* Hf3CN2 [P21/m]: BLYP density of states within about 0.4 eV of the Fermi level 0.258 states/eV per atom
* Cu6FeGeS8 [F-43m], biaxial ε∥ = -2.4%, (001) plane: DFT (PBEsol) density of states within about 0.4 eV of the Fermi level 0.506 states/eV per atom, spin polarisation near the Fermi level 6.81 %, largest spin moment on one atom 2.429 μB, energy relative to the unstrained cell 5.030 meV/atom, mean in-plane stress, positive in tension -1.830 GPa